Calculations on Ir₄Ti₃HfCa₂ [C222, #21] (with the lattice vectors of Ca₂HfZr₃Ir₄) with r2SCAN yield a mean density of states in a window of roughly ±0.2 eV centred on E_F of 0.845 states/eV per atom.
Calculations on Cd₂Ta₃ [I4/mmm, #139] with PBEsol yield a mean density of states in a window of roughly ±0.2 eV centred on E_F of 0.481 states/eV per atom.
With HSE06, we obtain for AlCu₂Sr₂ [R3̄m, #166] (biaxially strained by +2.4% in the (0001) plane, cell otherwise fixed) a mean density of states in a window of roughly ±0.2 eV centred on E_F of 0.521 states/eV per atom.
With LAK, we obtain for Ga₂Y₂Se [R3̄m, #166] (+3% isotropic strain within the (0001) plane) a mean density of states in a window of roughly ±0.2 eV centred on E_F of 0.229 states/eV per atom.
With vdW-DF-C09, we obtain for Sc₄PAsSb₂ [P2/m, #10] a mean density of states in a window of roughly ±0.2 eV centred on E_F of 0.201 states/eV per atom.
Calculations on Co₂Sr₂GeSi [P4mm, #99] (with the lattice vectors of Sr₂Rh₂GeSi) with PBEsol yield a mean density of states in a window of roughly ±0.2 eV centred on E_F of 1.044 states/eV per atom.
With SG4, we obtain for Rb₂N₂F [C2/m, #12] (sheared by +3.6% between the [001] and [010] axes) a mean density of states in a window of roughly ±0.2 eV centred on E_F of 0.497 states/eV per atom.
Calculations on W2CoNiSi2 [R-3m] (on the lattice of Ta2CoNiSi2) with r2SCAN yield a mean density of states in a window of roughly ±0.2 eV centred on E_F of 0.974 states/eV per atom.
With vdW-DF-C09, we obtain for PtRh₂Mo [Pmm2, #25] (+2.25% uniaxial strain parallel to [010]) a mean density of states in a window of roughly ±0.2 eV centred on E_F of 1.086 states/eV per atom, a mean Fermi speed of 3.575 10⁵ m/s, a strain energy E_s of 8.878 meV per atom and a uniaxial stress (+ tensile, − compressive) of 8.605 GPa.
With PBEsol, we obtain for GaCu₆Sb [Pmm2, #25] (sheared by +2.25% between the [001] and [100] axes) a mean density of states in a window of roughly ±0.2 eV centred on E_F of 0.270 states/eV per atom, a strain energy E_s of 0.985 meV per atom and a stress in shear of 1.161 GPa.
With PBEsol, we obtain for Hf2N [I41/amd] (+1.6% uniaxial strain along [110]) a mean density of states in a window of roughly ±0.2 eV centred on E_F of 0.423 states/eV per atom, a strain energy E_s of 2.600 meV per atom and a uniaxial stress (+ tensile, − compressive) of 3.485 GPa.
With HSE06, we obtain for Al₅Rh₂Ta [I4/mmm, #139] (at 6 gigapascals) a mean density of states in a window of roughly ±0.2 eV centred on E_F of 0.116 states/eV per atom, a Voigt–Reuss–Hill shear modulus of 115.0 GPa, a Young's modulus (Voigt–Reuss–Hill average) of 286.7 GPa, a second-order elastic constant C11 of 328.1 GPa, a second-order elastic constant C12 of 115.6 GPa and a second-order elastic constant C13 of 128.0 GPa.
With PBEsol, we obtain for ZnMgSc₆O₂ [Fm3̄m, #225] (-0.8% isotropic strain within the (110) plane) a mean density of states in a window of roughly ±0.2 eV centred on E_F of 0.469 states/eV per atom, a strain energy E_s of 1.521 meV per atom and a mean biaxial stress (tension positive) of -1.855 GPa.
With WC, we obtain for Au2Ag6As [Immm] a mean density of states in a window of roughly ±0.2 eV centred on E_F of 0.301 states/eV per atom.
With LDA, we obtain for Mn4PtPd2Ni3 [P4mm] a mean density of states in a window of roughly ±0.2 eV centred on E_F of 1.000 states/eV per atom, a spin polarization P close to the Fermi level of -2.01 % and a maximum local spin moment of 3.516 Bohr magnetons.
Calculations on Pb₂RuCaO₆ [R3̄, #148] with mBEEF yield a mean density of states in a window of roughly ±0.2 eV centred on E_F of 0.209 states/eV per atom, a spin polarization P close to the Fermi level of 95.17 % and a maximum local spin moment of 1.552 Bohr magnetons.